DFT results

Calculations on Sb(0001) on SnO2(100) (rutile structure) with r2SCAN+rVV10 with HSE06 band edges yield a ΦBn of -0.49 eV.
Calculations on amorphous SiZrO4 on monolayer MoTe2 with r2SCAN with hybrid band edges (remark: a learned potential made the glass; this method failed its lab check) yield an electron tunneling barrier of 1.732 eV and a hole tunneling barrier of 4.203 eV.
Calculations on Co(0001)/In2O3(01−12) (corundum type) with r2SCAN+rVV10 with HSE06 band edges yield a ΦBn of -0.35 eV.
With r2SCAN with hybrid band edges, we obtain for the amorphous Nb0.8Hf0.2O2.4/InAs interface (remark: a learned potential made the glass; this method failed its lab check) an electron tunneling barrier of 2.033 eV and a hole tunneling barrier of 2.87 eV.
With r2SCAN with HSE06 band edges, we obtain for the Rh2Si/Si(110) contact (remark: this method failed its lab check) a ΦBn of 0.57 eV and a ΦBp of 0.55 eV.
With r2SCAN with HSE06 band edges, we obtain for YSb on Ga2AsSb(001) (remark: this method failed a lab check: a barrier's change between two contacts on one III–V crystal; this method failed a lab check: a barrier's change between two nitrides or other such compounds on Si or Ge) a ΦBn of 0.33 eV and a ΦBp of 0.08 eV.
Calculations on the cubic Pd(111)/hexagonal Na3As(0001) interface with r2SCAN+rVV10 with HSE06 band edges (remark: this method failed a lab check: a barrier's change between two metals on one substrate) yield a ΦBn of -0.27 eV and a ΦBp of 0.98 eV.
Calculations on the amorphous Si2Ta2O9/Ge interface with r2SCAN with hybrid band edges (remark: a learned potential made the glass; this method failed its lab check) yield an electron tunneling barrier of 1.93 eV and a hole tunneling barrier of 4.209 eV.
With r2SCAN+rVV10 with HSE06 band edges, we obtain for the tetragonal Sn(100)/hexagonal InN(11-20) interface (remark: this method failed a lab check: a barrier's change between two metals on one substrate) a ΦBn of -0.72 eV and a ΦBp of 1.40 eV.
Calculations on the ScFe2/GaN(000-1) contact with r2SCAN with HSE06 band edges (remark: this method failed its lab check) yield a ΦBn of 0.34 eV and a ΦBp of 2.81 eV.
With r2SCAN+rVV10 with HSE06 band edges, we obtain for the cubic RuAl(110)/tetragonal PbTiO3(100) interface (remark: this method failed a lab check: a barrier's change between two metals on one substrate) a ΦBn of 0.88 eV and a ΦBp of 1.97 eV.
With r2SCAN with HSE06 band edges, we obtain for the IrSn/GaN(000-1) contact (remark: this method failed its lab check) a ΦBn of 1.35 eV and a ΦBp of 1.81 eV.
Calculations on Li on AlGaSb2(001) with r2SCAN with HSE06 band edges (remark: this method failed a lab check: a barrier's change between two contacts on one III–V crystal; this method failed a lab check: a barrier's change between two nitrides or other such compounds on Si or Ge) yield a ΦBn of -0.09 eV and a ΦBp of 0.94 eV.
Calculations on the trigonal TiSe2(0001)/hexagonal MoSe2(0001) interface with r2SCAN+rVV10 with HSE06 band edges (remark: this method failed a lab check: a barrier's change between two metals on one substrate) yield a ΦBn of 1.18 eV and a ΦBp of 0.22 eV.
With r2SCAN with HSE06 band edges, we obtain for the PdBi2/AlGaAs2(001) contact (remark: this method failed its lab check) a ΦBn of 1.04 eV and a ΦBp of 0.70 eV.
With r2SCAN with HSE06 band edges, we obtain for the YPt2/SiGe(110) contact (remark: this method failed its lab check) a ΦBn of 0.58 eV and a ΦBp of 0.45 eV.
With r2SCAN with HSE06 band edges, we obtain for Pt5Ga3 on In2AsP(001) (remark: this method failed its lab check) a ΦBn of 0.03 eV and a ΦBp of 0.72 eV.
With r2SCAN+rVV10 with HSE06 band edges, we obtain for Zn(0001)/rock salt-structured CaO(001) a ΦBn of 2.74 eV.
With r2SCAN+rVV10 with HSE06 band edges, we obtain for R-3m Bi(01-12) on P63mc AlN(10-10) (remark: this method failed a lab check: a barrier's change between two metals on one substrate) a ΦBn of 3.10 eV and a ΦBp of 2.55 eV.
Calculations on Bi(0001)/BN(110) (zinc blende type) with r2SCAN+rVV10 with HSE06 band edges yield a ΦBn of 1.88 eV.
With r2SCAN+rVV10 with HSE06 band edges, we obtain for the cubic TiTc(100)/cubic CdTe(100) interface (remark: this method failed a lab check: a barrier's change between two metals on one substrate) a ΦBn of 0.32 eV and a ΦBp of 0.97 eV.
Calculations on the Pt(100)/monolayer MoSe2 contact with r2SCAN+rVV10 with HSE06 band edges (remark: this method failed a lab check: a barrier's change between two contacts, against spectra) yield a ΦBn of 0.981 eV and a ΦBp of 0.824 eV.
With r2SCAN with HSE06 band edges, we obtain for the NiSi2/Ge(110) contact a ΦBn of 0.48 eV and a ΦBp of 0.17 eV.
Calculations on TiSi(111)/Si(001) interface with interstitial H (at a coverage of 1.12 × 10¹⁴ atoms cm⁻²) with HSE06 hybrid DFT (remark: an idealized interface; the same calculation in r2SCAN failed its lab check) yield an n-type Schottky barrier height of 0.45 eV and a φB,p of 0.70 eV.
With r2SCAN+rVV10 with HSE06 band edges, we obtain for the rhombohedral PdCoO2(01-12)/orthorhombic BaPbO3(100) interface (remark: this method failed a lab check: a barrier's change between two metals on one substrate) a ΦBn of -0.79 eV and a ΦBp of 1.30 eV.
With r2SCAN with HSE06 band edges, we obtain for TiRu on BeTe(110) (remark: this method failed its lab check) a ΦBn of 1.70 eV and a ΦBp of 0.71 eV.
Calculations on the monoclinic MoTe2(001)/orthorhombic MgGeN2(100) interface with r2SCAN+rVV10 with HSE06 band edges (remark: this method failed a lab check: a barrier's change between two metals on one substrate) yield a ΦBn of 2.37 eV and a ΦBp of 1.80 eV.
With r2SCAN with HSE06 band edges, we obtain for the Hf2Si/InGaAs2(001) contact (remark: this method failed its lab check) a ΦBn of -0.31 eV and a ΦBp of 0.83 eV.
With r2SCAN+rVV10 with HSE06 band edges, we obtain for Zr(0001) on SrF2(110) (fluorite structure) a ΦBn of 2.26 eV.
Calculations on the V/α-Ga2O3(0001) contact with r2SCAN with HSE06 band edges (remark: this method failed its lab check) yield a ΦBn of -0.08 eV and a ΦBp of 4.71 eV.
With r2SCAN+rVV10 with HSE06 band edges, we obtain for the monoclinic CuAl(001)/tetragonal PrOI(001) interface (remark: this method failed a lab check: a barrier's change between two metals on one substrate; 4f levels left out) a ΦBn of 1.26 eV and a ΦBp of 3.06 eV.
Calculations on the HfGa2/β-Ga2O3(100) contact with r2SCAN with HSE06 band edges (remark: this method failed its lab check) yield a ΦBn of -0.01 eV and a ΦBp of 4.20 eV.